DFT results

r²SCAN+D4+SOC predicts that Ga₂In₂Te₅Se (Cm) (remark: doubtful: it includes the strain energy of another functional's geometry) has a formation energy per atom of -0.42 eV per atom.
PET-OMat-S (machine-learned potential) gives Mg₂CdZn₂Te₅ (R3m) a formation energy per atom of -0.62 eV per atom.
PET-MAD-S 1.6 (machine-learned potential) gives Ga3Al3B2Sb8 (R3m) a formation energy per atom of 0.01 eV per atom.
PET-OMAD-S (machine-learned potential) predicts that SrAu₅ (F-43m) has a formation energy per atom of -0.40 eV per atom.